DFT results

Q: What does transition-state theory on r2SCAN+rVV10 give for the etch step (*O)2Si(OH)2 + HF(g) + HF(g) → (*O)2SiF(OH) + HF(g) + H2O(g) (HF replacing OH, with a second HF as the proton's relay) on a-SiO2 surface, OH coverage 4.1 nm⁻² (Si site with initial Si–O bond lengths of 1.60, 1.63, 1.64 and 1.64 Å, cell area 1.45 nm²) (remark: this method missed its lab check on barriers; a higher saddle may lie on the way; one patch of a glass that a learned potential made; one site of one small amorphous model; the products lie above the transition state; the surface is metastable, as it has a lower form)?
A: The log10 of the rate constant of crossing the barrier in s⁻¹ (from the adsorbed state, 25 °C) is 1.2, the log10 of the rate constant of crossing the barrier in s⁻¹ (from the adsorbed state, 250 °C) is 5.8 and the log10 of the rate constant of crossing the barrier in s⁻¹ (from the adsorbed state, 600 °C) is 8.2.